Calculated properties

crystal & method & remark & heat of reaction at 298 K (ΔH) [eV] \\
\hline
molybdenum film growth reaction Mo(CH$_2$CHCH$_2$)$_4$(g) + 12 H$_2$O$_2$(g) → Mo(s) + 12 CO$_2$(g) + 22 H$_2$(g) & ωB97M(2) with measured sublimation enthalpies & the same calculation in ωB97M-V missed its lab check & -35.26 \\
the reaction Sc(N(CH3)2)3(g) + 3 Al(CH3)3(g) + 3 H2(g) → Al3Sc(s) + 3 HCN(g) + 12 CH4(g) & ωB97M-V with measured sublimation enthalpies and rev-vdW-DF2's formation energy of the solid & this method missed its lab check & -3.35 \\
reaction 1/2 [RuCl2(CO)3]2(g) + 2 HI(g) → Ru(s) + 3 CO(g) + I2(g) + 2 HCl(g) & ωB97M-V with measured sublimation enthalpies & this method missed its lab check & 1.94 \\
reaction Ni(CH2CHCH2)Cp(g) + 4 SiH3Cl(g) → NiSi2(s) + CpH(g) + CH3CHCH2(g) + 2 SiCl2(g) + 5 H2(g) & CCSD(T) with measured sublimation enthalpies and rev-vdW-DF2's formation energy of the solid & - & 0.84 \\